Q: What does r²SCAN+rVV10 give for EuKS2 (space group R-3m)?
A: The mean Bader charge (K) is 0.80 e, the mean Bader charge (Eu) is 1.77 e and the mean Bader charge (S) is -1.29 e.

Task: estimate the DFT-r2SCAN result for La5NO2S4 (space group C2/m).
Answer: elastic constant (C11) 145 GPa, elastic constant (C12) 60.0 GPa, elastic constant (C13) 50.2 GPa, elastic constant (C22) 149 GPa, elastic constant (C23) 61.4 GPa and elastic constant (C33) 111 GPa

Task: estimate the r²SCAN+rVV10 result for C11H12AgBrN2 (space group P-1).
Answer: energy above hull 204 meV/atom, cohesive energy 4.75 eV/atom and density 2.20 g/cm³

Q: What does DFT-r2SCAN give for CrNaS4Ti (space group Cm)?
A: The formation energy is -1.38 eV per atom.